Formula; Space group; Theory; HSE06 migration energy for three-dimensional vacancy-mediated Ag diffusion [eV]
cubic Ag3 Hf1 Na1 S4; P-43m; HSE06 (on a learned potential's structures, which DFT didn't relax again where its forces were small, with any size correction from that potential's own relaxations, and in HSE06's lattice); 0.65